Q: What does r²SCAN give for PtGe2 (Pnnm) (+2% biaxial strain in the (001) plane, other dimensions held)?
A: The lowest optical phonon at the zone centre (negative if imaginary) is 80.08 cm⁻¹.

Q: What does HSE give for Al$_2$Cu (C2/c, No. 15)?
A: The density of states within about 0.2 eV of the Fermi level is 0.279 states/eV per atom.

Q: What does GGA-PBEsol give for Ag2HgPbS2Se2 (Fmm2) (remark: metallic, and in good metals electrons carry most of the heat; the lattice part leaves out scattering by electrons, so may be too high)?
A: The lowest optical phonon at the zone centre (negative if imaginary) is 25.37 cm⁻¹, the mean lattice thermal conductivity at 300 K is 0.830 W/(m K) and the mean lattice thermal conductivity at 300 K with a single isotope of each element is 0.832 W/(m K).

Q: What does DFT-LDA give for Ba$_3$GaO (Pm-3m, No. 221)?
A: The volume is 30 Å³/atom.

Task: estimate the HSE12 result for CoCu$_7$ (Fm-3m, No. 225) (remark: not the ground state).
Answer: net moment 0.3 μB/atom

Task: estimate the SOGGA result for CdSnSSe (R-3m, No. 166) (remark: doubtful: it includes the strain energy of another functional's geometry).
Answer: energy of formation -0.4 eV/atom

Task: estimate the GGA-PBEsol result for Cs2Li2SeTe (P4mm).
Answer: lowest optical phonon at the zone centre (negative if imaginary) 50.21 cm⁻¹, mean electronic relative permittivity 4.763, long-wavelength refractive index (mean over directions) 2.182 and birefringence (extraordinary less ordinary index) -0.092

Task: estimate the N12 result for CsRbC2N2 (Pmm2) (remark: doubtful: the cell and its end members may not have kept one structure).
Answer: energy of mixing from RbCN and CsCN in the Pmmn structure 8.852 meV/atom

Q: What does GGA-PBEsol give for MgAgGaTe$_3$ (Cm, No. 8)?
A: The elastic Debye temperature is 173.2 K.

Task: estimate the GGA-PBEsol result for InGa$_5$As$_3$Sb$_3$ (P3m1, No. 156) (ε$_{biax}$ = +0.8% in the (0001) plane).
Answer: volume 27 Å³/atom

Q: What does HSE give for RaNiBr$_6$ (R-3m, No. 166) (lattice parameters set to RaPdBr$_6$ values) (remark: doubtful)?
A: The calculated band gap is 0.8 eV.

Task: estimate the r²SCAN result for YHfNO$_2$ (I2$_1$2$_1$2$_1$, No. 24).
Answer: mean electron mass 0.57 m_e